First-principles data

r²SCAN+U predicts that Pb2Mo2O(P2O7)2 (#2) has a largest atom-resolved magnetic moment of 1.52 μ_B, a magnetisation μ_0M of 0.00 T and an energetic preference for ferromagnetism over the lowest-lying alternative ordering of -90 meV per magnetic atom.
DFT (r2SCAN) gives ErHfCoSi2 (#12) (spin polarisation off) an average volume per atom of 17 Å^3/atom.
r²SCAN+U+rVV10 gives Fe(AsF6)2F (Pnma) a net spin moment of 0.0 μB/atom.
DFT (r2SCAN) predicts that TaWFe6 (#166) has a ΔE_f of 0.2 eV/atom.
DFT (r2SCAN) gives ScFeGe (Pnnm) an average volume per atom of 16 Å^3/atom.
DFT (r2SCAN) predicts that AlMo3N5 (#36) has an average volume per atom of 10 Å^3/atom.
r²SCAN+rVV10 predicts that RuVO5 (Cc) has a ρ of 5.35 g/cc, an E_hull (compound itself excluded from the hull) of 18 meV atom⁻¹ and a cohesive energy (E_coh) of 5.47 eV/atom.
r²SCANh gives Cs4In4Si4O15 (#1) a net spin moment of 0.0 μB/atom.